## Mo3Si (Pm-3n), interstitial He diffusion
PBEsol + harmonic transition-state theory on rescaled r2SCAN geometries and vibrations results
remark: not checked against measurements; most of the impurity would be trapped at vacancies, so a measured diffusivity would be lower
log10 diffusivity (m²/s, T = 100 °C): -10.1
log10 diffusivity (m²/s, T = 400 °C): -8.5
log10 diffusivity (m²/s, T = 800 °C): -7.9
activation energy for diffusion from the Arrhenius slope at 400 °C: 0.26 eV
base-10 logarithm of the Arrhenius prefactor for diffusion in m²/s at 400 °C: -6.6

## one additional O atom incorporated in an amorphous Ta36Si14N50 matrix, ensemble average over cells, tunneling effects ignored
r2SCAN + harmonic transition-state theory results
remark: not checked against measurements; a most stable site has a host atom moved to another place, and a lower one may have been missed; one hop may have a higher saddle; the chain of hops may not join up in DFT; leaves out a cell with no converged saddle; for H in metallic glasses such barriers are mostly above the measured ones; a learned potential made the glass; may be off by several orders of magnitude
log₁₀[D(25 °C)/(m²/s)]: -52.4
log₁₀[D(100 °C)/(m²/s)]: -43.2
log₁₀[D(400 °C)/(m²/s)]: -26.9

## one additional C atom incorporated in an amorphous W2C matrix, ensemble average over cells, tunneling effects ignored
RPBE + harmonic transition-state theory on rescaled r2SCAN geometries and vibrations results
remark: not checked against measurements; an unconverged hop may be higher; mostly host atoms move at a saddle, so the prefactor is poor; exchange with the host's own atoms wasn't searched, and may be easier; for H in metallic glasses such barriers are mostly above the measured ones; a learned potential made the glass; may be off by several orders of magnitude
log₁₀[D(25 °C)/(m²/s)]: -46.4
log₁₀[D(100 °C)/(m²/s)]: -38.4
log₁₀[D(400 °C)/(m²/s)]: -24.1

## an extra F atom in amorphous Ta4N, mean over cells, no tunneling
PBEsol + harmonic transition-state theory on rescaled r2SCAN geometries and vibrations results
remark: not checked against measurements; a most stable site has a host atom moved to another place, and a lower one may have been missed; for H in metallic glasses such barriers are mostly above the measured ones; a learned potential made the glass; may be off by several orders of magnitude
log₁₀[D(25 °C)/(m²/s)]: -41.6
log₁₀[D(100 °C)/(m²/s)]: -34.6
log₁₀[D(400 °C)/(m²/s)]: -22.3